Calculated properties

HSE predicts that ZnMg2TeS2 (Cmc2_1) has a magnetic moment of 0.00 μ_B/atom.
B3LYP gives SnMg26Se27 (Fm-3m) a magnetic moment of 0.00 μ_B/atom.
r²SCAN gives Mn3LiO6 (Cm) a magnetic moment of 0.00 μ_B/atom.
PBE0 gives cubic pyrochlore yttrium digermanate a magnetic moment of 0.00 μ_B/atom.
r²SCAN predicts that Li3InP2O8 (C2/m) has a magnetic moment of 0.00 μ_B/atom.
r²SCAN gives Gd4O7BCl (P2_1/c) a magnetic moment of 0.00 μ_B/atom.
r²SCAN gives cobalt gallate (CoGa2O4) (P4_122) a magnetic moment of 0.21 μ_B/atom.
r²SCAN predicts that ordered TiGe0.25Si0.75 (P2_1/m) has a magnetic moment of 0.00 μ_B/atom.